Calculated properties

Crystal & Space group & Case & Functional & Result & measured \\
\hline
CdSeMoO$_{6}$ & - & nanosheet & HSE06@PBE & theoretical bandgap 5.08 eV & - \\
BiFeO3 & R3m & - & DFT-PBE & magnetization M 0.61 Bohr magnetons per atom & BiFeO3 (perovskite): saturation moment per atom 0.01 μB (in a saturating field, 5 K, weak ferromagnetism of canted antiferromagnet, epitaxial film, SQUID magnetometry) \\
CdZn$_{2}$Te$_{3}$ & P3m1, No. 156 & - & DFT (r2SCAN) & B$_{0}$ 46 GPa & - \\
NaNbS$_{2}$ & P6$_{3}$/mmc, No. 194 & - & DFT-PBEsol & lattice parameter along the a axis 3.375 angstrom; lattice parameter c 14.18 angstrom; density 4.274 g/cm³; average nearest-neighbor distance 2.562 angstrom; d$_{min}$(Nb–first shell) 2.485 angstrom; longest Nb bond length in the first coordination shell 2.485 angstrom & a = 3.336, c = 14.52 Å \\
wurtzite BeTe & P63mc & -1.5% biaxial strain in the (0001) plane & vdW-DF-C09 & energy relative to the unstrained structure 6.253 meV atom⁻¹; average of the two in-plane principal stresses (tension taken as positive) -2.284 GPa & - \\
Cu5Cl4Br & I4/mmm & - & DFT (r2SCAN) & harmonic mean of the directional hole effective masses 0.859 m_0 & - \\
HfNbCrN$_{3}$ & P3m1, No. 156 & +2% strain along the [0001] axis, no transverse cell relaxation & AM05 & theoretical bandgap 0.00 eV & - \\
ordered Hf$_{0.4}$Ti$_{0.6}$N & C2/m, No. 12 & - & DFT (r2SCAN) & d$_{min}$(Hf–first shell) 2.142 angstrom; longest Hf bond length in the first coordination shell 2.256 angstrom & - \\